Simulation summary

threefold N beside Nb in HfO2, 2 nm on 1.3 nm of SiO2 by VASP (PBEsol, Makov-Payne) => log10 of the threshold drift in mV -0.748, log10 of the gate leakage in A/cm² -2.71, log10 of the telegraph noise in µV 1.89